DFT results

Formula & Symmetry & Method & Result \\
\hline
BaPbAs & P4/nmm & r2SCAN meta-GGA & D$_{calc}$ 6.52 g cm⁻³; E$_{coh}$ per atom 3.47 eV atom⁻¹; total density of states (TDOS) at E$_{F}$ 0.38 per eV per atom \\
KNaSe & Pnma & HSE06 hybrid DFT & formation energy per atom -1.2 eV atom⁻¹ \\
Ta$_{4}$Co$_{5}$Si$_{3}$ & C2/m & r2SCAN meta-GGA & net magnetization 0.0 μ_B/atom \\
La$_{3}$Mn$_{2}$Sb$_{3}$O$_{14}$ & R-3m & r2SCAN+U & calculated lowest direct bandgap 1.59 eV \\
LuHfNbO$_{6}$ & Pc & r2SCAN meta-GGA & net magnetization 0.0 μ_B/atom \\
KBa$_{3}$CuO$_{4}$ & I4mm & r2SCAN meta-GGA & average volume per atom 21 Å^3/atom \\
La$_{2}$LuAlO$_{6}$ & C2/m & DD-r2SCANH with spin-orbit coupling & calculated band gap E$_{g}$ 6.2 eV \\
KNiF$_{5}$ & C2/c & r2SCAN meta-GGA & net magnetization 0.0 μ_B/atom \\
Mo$_{2}$Co$_{3}$Si Laves phase & - & r2SCAN meta-GGA & largest atomic magnetic moment 0.72 μ_B; magnetisation μ$_{0M}$ 0.11 T; magnitude of the spin polarisation P at the Fermi energy 19 %; min(E$_{non}$-FM) − E$_{FM}$ -2 meV per magnetic atom \\
KMn$_{2}$P$_{2}$ & Pnma & r2SCAN meta-GGA & average volume per atom 21 Å^3/atom \\
FeCoNi2 & I-4 & r2SCAN meta-GGA & calculated band gap E$_{g}$ 0.0 eV \\
Mn2(BO3)(CO3) & P-1 & r2SCAN meta-GGA & D$_{calc}$ 3.95 g cm⁻³; E$_{coh}$ per atom 5.76 eV atom⁻¹ \\
BaCuInSeS$_{2}$ & Cmcm & r2SCAN+rVV10 & shear modulus μ 19 GPa; Young's modulus E 50 GPa \\
InSnBr$_{3}$ & R3c & r2SCAN+rVV10 & average volume per atom 34 Å^3/atom \\
Ag$_{3}$Co(CN)$_{6}$ & P-31m & HSE06 hybrid DFT & calculated lowest direct bandgap 4.97 eV \\
Li$_{6}$Ni$_{2}$N$_{3}$ & Amm2 & r2SCAN meta-GGA & D$_{calc}$ 2.71 g cm⁻³; E$_{compound}$ − E$_{competing}$ phases 32 meV atom⁻¹; E$_{coh}$ per atom 3.40 eV atom⁻¹; total density of states (TDOS) at E$_{F}$ 0.28 per eV per atom \\
Na$_{3}$GdO$_{3}$ & Pmmm & r2SCAN meta-GGA & net magnetization 0.0 μ_B/atom \\
irarsite (IrAsS) & P2$_{1}$3 & HSE06 hybrid DFT & calculated band gap E$_{g}$ 2.4 eV \\
CsPbBr$_{3}$ & P4/mbm & an optimally tuned hybrid (PBE-based) & optimally tuned α$_{SR}$ 44.2 %; position variance ⟨r²⟩ − ⟨r⟩² of the tuning Wannier function 1.99 Å² \\
PbMn15O16 & I-42m & r2SCAN+U & D$_{calc}$ 4.91 g cm⁻³; E$_{compound}$ − E$_{competing}$ phases 32 meV atom⁻¹ \\
Pb(AsF$_{6}$)F$_{2}$ & C2/m & r2SCAN+rVV10 & calculated band gap E$_{g}$ 2.8 eV \\
YCu2GeSi & I4mm & r2SCAN meta-GGA & D$_{calc}$ 6.53 g cm⁻³; E$_{compound}$ − E$_{competing}$ phases 0 meV atom⁻¹; E$_{coh}$ per atom 4.68 eV atom⁻¹; total density of states (TDOS) at E$_{F}$ 0.23 per eV per atom \\
AcVO$_{4}$ & I4$_{1}$/a & r2SCAN meta-GGA & formation energy per atom -3.3 eV atom⁻¹ \\
CsPbI3 & Cmcm & r2SCAN+rVV10 & net magnetization 0.0 μ_B/atom \\